DFT results

Calculations on the (101) surface of USbTe in P4/nmm (ending in Te over Sb) with r2SCAN+rVV10 yield a surface energy of 0.94 J/m².
Calculations on the (100) facet of cubic Lu-Ni-Cd compound LuNi4Cd in F-43m, #216 (top layer half a plane of Cd, then 2 Ni) with r²SCAN yield a surface energy of 2.00 J/m².
With r²SCAN, we obtain for the (11-20) facet of rhombohedral magnesium titanium fluoride (MgTiF6) in R-3, #148 (top layer half a plane of F, then half a plane of F and F) a surface energy of 0.68 J/m².
Calculations on the (001) facet of tetragonal Rh-Co-Sn compound Rh2CoSn in I4/mmm, #139 (top layer half a plane of CoSn, then 2 Rh) with r²SCAN yield a surface energy of 2.03 J/m².
With r²SCAN, we obtain for the (31-2) facet of monoclinic ordered Hg0.2Cd0.8O in C2/m, #12 (top layer HgCd4O5, then HgCd4O5) a surface energy of 0.64 J/m².
Calculations on the (001) surface of K4OBr2 in I4/mmm (ending in K over Br) with r2SCAN+rVV10 yield a surface energy of 0.17 J/m².
Calculations on the (011) surface of ZrSnF6 in P2/c (ending in F over F and ZrF) with r2SCAN+rVV10 yield a surface energy of 0.49 J/m².
Calculations on the (10-10) facet of hexagonal Hf-Fe-Ga compound Hf6FeGa2 in P-62m, #189 (top layer Hf, then Ga) with r²SCAN yield a surface energy of 1.86 J/m².
With r²SCAN, we obtain for the (001) surface of Pt3Ge2 in Pnma (ending in 2 Ge (out of Pt4Ge4) over Pt, Pt4Ge2 (out of Pt4Ge4) and Pt) a surface energy of 1.08 J/m².
With r2SCAN+U, we obtain for the (110) facet of triclinic rubidium manganese oxide (RbMnO2) in P-1, #2 (top layer Rb, then Rb) a surface energy of 0.42 J/m².
Calculations on the (250) facet of orthorhombic barium titanium oxide (Ba3Ti2O7) in Fmm2, #42 (top layer BaO2 (out of Ba3Ti2O7), then BaTiO2 (out of Ba3Ti2O7), Ba2TiO5 (out of Ba3Ti2O7), Ba2Ti2O5 (out of Ba3Ti2O7) and Ba3Ti2O7) with r²SCAN yield a surface energy of 1.03 J/m².
Calculations on the (001) facet of orthorhombic C1 N2 Ti3 in Immm, #71 (top layer half a plane of TiC, then TiN) with r²SCAN yield a surface energy of 2.57 J/m².
Calculations on the (100) surface of NbRhSb in F-43m (ending in half a plane of Rh over NbSb) with r²SCAN yield a surface energy of 1.30 J/m².
With r2SCAN+rVV10, we obtain for the (01-1) surface of C20H32CdN4O6S2 in P-1 (ending in H (out of C2O2NH2) over H, 2 H (out of NH2), C2H (out of C3H3), CH2 (out of C3H3), N (out of NH2), 3 H, H, H, C2O2NH (out of C2O2NH2) and C2OH2) a surface energy of 0.13 J/m².
Calculations on the (100) facet of L21 Ni2ZrAl (top layer half a plane of Ni, then ZrAl) with r²SCAN yield a surface energy of 2.33 J/m².
With r2SCAN+rVV10, we obtain for the (010) facet of orthorhombic cesium scandium uranium selenide (CsScUSe5) in Cmcm, #63 (top layer 2 Se, then Cs) a surface energy of 0.28 J/m².
Calculations on the (100) facet of cubic Mo-Ga compound MoGa4 in Im-3m, #229 (top layer half a plane of Mo, then 4 Ga) with r²SCAN yield a surface energy of 1.72 J/m².
Calculations on the (013) surface of CaFeOSe in Pnma (ending in O over Fe) with r²SCAN yield a surface energy of 0.47 J/m².
With r²SCAN, we obtain for the (001) facet of orthorhombic titanium cobalt phosphide (TiCoP) in Pnma, #62 (top layer Co, then P) a surface energy of 2.70 J/m².
Calculations on the (100) facet of tetragonal niobium chromium silicide (Nb4CrSi3) in I4/mcm, #140 (top layer Nb, then Si) with r²SCAN yield a surface energy of 2.61 J/m².
With r2SCAN+U, we obtain for the (010) facet of triclinic iron oxide (Fe10O11) in P-1, #2 (top layer O, then Fe and O) a surface energy of 1.04 J/m².
Calculations on the (010) surface of CrNbO4 in C2/m (ending in CrNbO4 over CrNbO4) with r2SCAN+U yield a surface energy of 1.12 J/m².
With r2SCAN+rVV10, we obtain for the (20-1) facet of monoclinic Se6 Te1 Ti2 in C2/m, #12 (top layer 3 Se, then Ti2Te) a surface energy of 0.15 J/m².
Calculations on the (001) facet of tetragonal lithium ytterbium oxide (LiYbO2) in I4_1/amd, #141 (top layer O, then LiYb) with r²SCAN yield a surface energy of 0.79 J/m².
Calculations on the (101) facet of tetragonal Ni-Cu-Zn compound NiCu2Zn5 in I4/mmm, #139 (top layer half a plane of Zn, then Zn and Cu) with r²SCAN yield a surface energy of 1.47 J/m².
With r²SCAN, we obtain for the (010) surface of Sc6N5 in C2/m (ending in half a plane of Sc2N over Sc2N2) a surface energy of 1.93 J/m².
With r²SCAN, we obtain for the (001) surface of Ag6CrSiO8 in I41/amd (ending in half a plane of Ag over 4 O) a surface energy of 0.83 J/m².
With r²SCAN, we obtain for the (100) facet of monoclinic Cs1 O5 Se1 V1 in P2_1, #4 (top layer Cs, then O, O, half a plane of O, V and Se) a surface energy of 0.33 J/m².
Calculations on the (112) facet of monoclinic Fe-Co compound Fe7Co in C2/m, #12 (top layer Fe7Co, then Fe7Co) with r²SCAN yield a surface energy of 2.57 J/m².
With r2SCAN+rVV10, we obtain for the (001) surface of SrAg2SnSe2S2 in C2 (ending in half a plane of Sr over Se, Ag and SnS) a surface energy of 0.45 J/m².
With r2SCAN+rVV10, we obtain for the (0001) facet of rhombohedral strontium gallium antimonide (SrGa2Sb2) in R-3m, #166 (top layer Ga, then Sb) a surface energy of 0.87 J/m².
Calculations on the (110) facet of tetragonal iridium germanide (Ir3Ge) in I4/mcm, #140 (top layer half a plane of Ir, then Ir) with r²SCAN yield a surface energy of 2.62 J/m².